First-principles data

Task: estimate the r2SCAN+U result for Mg2FeAl3O8 (space group Imm2, orthorhombic) (temperature: 300) (remark: without scattering by spins).
Answer: lattice thermal conductivity along the most conductive direction at 300 K (BTE, r2SCAN+U) 29.69 W/(m·K), average lattice thermal conductivity of the isotopically pure crystal at 300 K (BTE, r2SCAN+U) 28.60 W/(m·K), lattice thermal conductivity along the a axis at 300 K from the Boltzmann transport equation with r2SCAN+U 27.18 W/(m·K), b-axis κL at 300 K from the phonon BTE with r2SCAN+U 28.03 W/(m·K) and c-axis lattice thermal conductivity at 300 K from the Boltzmann transport equation with r2SCAN+U 29.69 W/(m·K)

Q: What does r2SCAN+U give for La2Cu2O5 (space group Pnma, orthorhombic) (temperature: 300) (remark: without scattering by spins)?
A: The lattice thermal conductivity along the most conductive direction at 300 K (BTE, r2SCAN+U) is 7.22 W/(m·K), the average lattice thermal conductivity of the isotopically pure crystal at 300 K (BTE, r2SCAN+U) is 6.65 W/(m·K), the lattice thermal conductivity along the a axis at 300 K from the Boltzmann transport equation with r2SCAN+U is 6.60 W/(m·K), the b-axis κL at 300 K from the phonon BTE with r2SCAN+U is 7.22 W/(m·K) and the c-axis lattice thermal conductivity at 300 K from the Boltzmann transport equation with r2SCAN+U is 6.05 W/(m·K).